According to r2SCAN, KErS2 [R-3m] has a theoretical density of 4.45 g/cm^3 and a ΔE vs. competing phases of -122 meV per atom.
At the r2SCAN level, Pb3Ge2O10 [C2/m] shows a ΔEf of -1.30 eV/atom.
At the r2SCAN level, Mn₂FeGa₃ [P4/mmm] shows a largest atomic magnetic moment of 3.38 μ_B, a saturation magnetization of 0.00 T, a magnitude of the spin polarisation of the Fermi-level density of states of 0.00 % and a min(E_non-FM) − EFM of -68 meV per magnetic atom.
At the HSE06 level, NaSrWReO8 [I-4] shows a V/N of 14.7 Å3/atom.